First-principles data

| Compound | Case | Functional | Remark | Harmonic ΔG_ads at 200 °C, 10 Pa [eV] | Harmonic ΔG_ads at 300 °C, 10 Pa [eV] | Harmonic ΔG_ads at 400 °C, 10 Pa [eV] |
|---|---|---|---|---|---|---|
| CH3CH(CH3)NH2 surface species on a CoSi2(111) slab with silicon termination | - | rev-vdW-DF2 | this method missed its lab check on binding energies | 0.06 | 0.31 | 0.56 |
| HF adsorbed on Si-terminated hexagonal MoSi2(10-11) | - | r2SCAN+rVV10//rev-vdW-DF2 | the same calculation in rev-vdW-DF2 missed its lab check on binding energies | 0.67 | 0.85 | 1.03 |
| Si2Cl6 surface species on a NbSi2(10-12) slab with silicon termination | - | r2SCAN+rVV10//rev-vdW-DF2 | the same calculation in rev-vdW-DF2 missed its lab check on binding energies | 0.77 | 1.03 | 1.29 |
| Ru(C6H6)(chd) adsorbed on Ru(10-11) | chd: 1,3-cyclohexadiene | optB88-vdW//rev-vdW-DF2 | the same calculation in rev-vdW-DF2 missed its lab check on binding energies | -0.51 | -0.22 | 0.06 |
| SiF4 adsorbed on Co/Si-terminated CoSi(100) | - | rev-vdW-DF2 | this method missed its lab check on binding energies | 0.84 | 1.05 | 1.25 |
| MoOCl4 adsorbed on Si-terminated Mo5Si3(110) | - | RPBE//rev-vdW-DF2 | the same calculation in rev-vdW-DF2 missed its lab check on binding energies | -0.05 | 0.25 | 0.54 |
| CH3I adsorbed on Al/Ir-terminated IrAl(110) | - | optB88-vdW//rev-vdW-DF2 | the same calculation in rev-vdW-DF2 missed its lab check on binding energies | 0.24 | 0.46 | 0.68 |
| SiBr3I adsorbate on the silicon-terminated (111) face of TiSi2 in the C54 structure | - | optB88-vdW//rev-vdW-DF2 | the same calculation in rev-vdW-DF2 missed its lab check on binding energies | 0.70 | 0.96 | 1.22 |
| SiCl3CH2CHCH2 surface species on a NiSi2(111) slab with silicon termination | - | optB88-vdW//rev-vdW-DF2 | the same calculation in rev-vdW-DF2 missed its lab check on binding energies | 0.25 | 0.55 | 0.86 |
| Al(CH3)3 adsorbed on θ-CuAl2(001) with Al termination | - | optB88-vdW//rev-vdW-DF2 | the same calculation in rev-vdW-DF2 missed its lab check on binding energies | 0.28 | 0.54 | 0.80 |
| cyclo-C(CH2CH3)CH2CH2CH2CH adsorbed on Mo(110) | - | r2SCAN+rVV10//rev-vdW-DF2 | the same calculation in rev-vdW-DF2 missed its lab check on binding energies | -0.64 | -0.35 | -0.05 |
| SiH3OC(CH3)(CHC(CH3)(O))* on Rh(211) | - | r2SCAN+rVV10//rev-vdW-DF2 | the same calculation in rev-vdW-DF2 missed its lab check on binding energies; a lower, chelated state may have been missed; the slab's lower magnetic state isn't used | -1.40 | -1.11 | -0.81 |